Simulation summary

With HSE06, we obtain for the orthorhombic Al2Cu2Zn (100) surface (space group Pmmn, #59) (8.1 Å thick film) a work function of 4.5 eV. Calculations on Sn replacing Si in CSiTi2 MAX phase (sublattice concentration 1/8) with MACE-MPA-0 (machine-learned potential) yield a substitution energy E_sub of 0.6 eV. With PBEsol, we obtain for the monoclinic FrGaS2 (100) surface (space group C2/c, #15) (10.3 Å thick film) a conduction band minimum below the vacuum level of 2.6 eV. With MACE-MPA-0 (machine-learned potential), we obtain for the hexagonal gadolinium oxysulfide (10-11) surface (5.9 Å thick film) a surface energy of 1.5 J m-2. With MACE-MPA-0 (machine-learned potential), we obtain for a neutral Se vacancy in Pb4SSeTe2 (space group R-3m) (32-atom cell, from the pure elements) an E_f of 1.9 eV. With r2SCAN+SOC, we obtain for a neutral Ti-on-Hf antisite defect (next to 2 C and 4 N) in tetragonal C2Hf3N2Ti (space group P4/mmm, #123) (simulation box of 32 atoms) a DOS near EF (about ±0.4 eV) of 0.283 states/eV per atom. Calculations on the half-Heusler RhSbTh (110) surface (9.4 Å thick film) with r2SCAN yield a conduction band minimum below the vacuum level of 3.2 eV. With PBEsol, we obtain for Al substituting for Pb (site 2 of 2) in Pb3SnS4 (space group Cmmm) (1 in 12) a substitution energy E_sub of -0.2 eV.